Calculated properties

With r2SCAN meta-GGA, we obtain for InSiO$_2$(AsO$_4$) (space group C2) a bulk modulus B of 80 GPa. Calculations on alpha-TeO$_2$ with r2SCAN meta-GGA yield a bulk modulus B of 40 GPa. In the lab, it shows a bulk modulus of 44.92 GPa (tetragonal, 293 K, adiabatic, Hill average from single-crystal constants, ultrasonic pulse). Calculations on Ag$_{12}$Mo$_4$O$_{17}$ (space group P2/m) with r2SCAN meta-GGA yield a bulk modulus B of 70 GPa. With r2SCAN meta-GGA, we obtain for Mn$_2$As$_2$O$_7$ (space group C2) a bulk modulus B of 114 GPa. Calculations on CsAlTeS (space group Cc) with r2SCAN+rVV10 yield a bulk modulus B of 16 GPa. With r2SCAN meta-GGA, we obtain for Sc$_2$TiTa$_2$Si$_4$ (space group Pnma) a bulk modulus B of 152 GPa. With r2SCAN+rVV10, we obtain for Al2AsP (space group I-42d) a bulk modulus B of 85 GPa. Calculations on In$_2$SiS$_3$ (space group P$\bar{1}$) with r2SCAN+rVV10 yield a bulk modulus B of 19 GPa. With r2SCAN meta-GGA, we obtain for RuAsP (space group P2$_1$2$_1$2$_1$) a bulk modulus B of 180 GPa. With r2SCAN+rVV10, we obtain for Mg3Ge2O5(OH)4 (space group P31m) a bulk modulus B of 62 GPa. Calculations on Ca$_2$LaYGa$_2$O$_8$ (space group P2$_1$/m) with r2SCAN meta-GGA yield a bulk modulus B of 122 GPa. Calculations on Si2Te (space group Cmcm) with r2SCAN+D4 yield a bulk modulus B of 35 GPa. With r2SCAN meta-GGA, we obtain for CrTi$_2$N$_3$ (space group C2/m) a bulk modulus B of 281 GPa. Calculations on Ni$_{16}$SnSi$_7$O$_{32}$ (space group P$\bar{4}$3m) with r2SCAN+U yield a bulk modulus B of 217 GPa. With r2SCAN+rVV10, we obtain for NaSr5Ni8Zn2Si2 (space group P-3m1) a bulk modulus B of 46 GPa. With r2SCAN+D4, we obtain for 2H-MoS$_2$ a bulk modulus B of 55 GPa. Experimentally, it has a bulk modulus of 53.4 GPa.